DFT results

scheelite-type BaMoO4 in I41/a, Cl on O's site
functional: HSE06 hybrid DFT
E(+/0) - E$_{VBM}$: 3.56 eV
donor ionization energy (+/0): 2.02 eV

MgAl$_{2}$S$_{4}$ in Pnma, vacant S site, 8d: 0.16, 0.5, 0.24
functional: HSE06 hybrid DFT
E(2+/0) - E$_{VBM}$: 2.37 eV
E$_{CBM}$ - E(2+/0): 1.69 eV
acceptor ionization energy (0/-): 3.89 eV
E$_{CBM}$ - E(0/-): 0.18 eV